Computed values

Calculations on an O atom (bonded to 2 In and 2 Zn at 2.00 to 2.19 Å) in non-crystalline In–Ga–Zn oxide with [In]:[Ga]:[Zn] = 2:1:1 (melt-quench model no. 4, without defects) with r2SCAN with semicore states (remark: such values missed their lab check; a learned potential made the glass) yield a quadrupole coupling C_Q of ¹⁷O of 3.01 MHz.